Simulation summary

crystal & space group & system & method & remark & result \\
\hline
Nb1 Ni2 Sc1 Sn2 & R3m & - & r2SCAN & - & centroid of the Sc-projected phonon DOS 224 cm⁻¹; centroid of the Nb-projected phonon DOS 182 cm⁻¹; centroid of the Ni-projected phonon DOS 207 cm⁻¹; centroid of the Sn-projected phonon DOS 149 cm⁻¹ \\
AgNi2CoF8 & Cmmm & at 300 K & r2SCAN+U & - & lattice thermal conductivity κ$_{L}$ of an individual 100 nm crystallite along the a axis 3.9 W m-1 K-1; lattice thermal conductivity along the b axis within a single 100 nm grain 3.5 W m-1 K-1; c-axis κ$_{ph}$ within one 100 nm crystallite 4.2 W m-1 K-1 \\
O7 Sr2 Ta2 & Cmc2$_{1}$ & negative charge carriers (e⁻) & HSE06+SOC & - & highest power factor normalised by the relaxation time at room temperature 4.5 ×10¹⁰ W/(m K² s); highest power factor normalised by the relaxation time at 600 K 9.7 ×10¹⁰ W/(m K² s); highest power factor normalised by the relaxation time at 900 K 18 ×10¹⁰ W/(m K² s) \\
CaBi2PdO6 & R3 & electrons & r2SCAN+SOC & The undoped crystal's own electrons and holes change the coefficient by 10 μV/K or more up to 10¹⁸ per cm³ at 900 K, and the second set's often at heavier doping and lower temperature too. Those values hang on the gap, and on giving electrons and holes the same relaxation time. r2SCAN usually makes a gap too narrow. HSE06 gives these bands a gap of 2.23 eV & Seebeck coefficient S at T = 600 K and doping concentration 1e+18 cm⁻³ -694 μV/K; Seebeck coefficient S at T = 600 K and doping concentration 1e+19 cm⁻³ -496 μV/K; Seebeck coefficient S at T = 600 K and doping concentration 1e+20 cm⁻³ -300 μV/K; Seebeck coefficient S at T = 600 K and doping concentration 1e+21 cm⁻³ -122 μV/K \\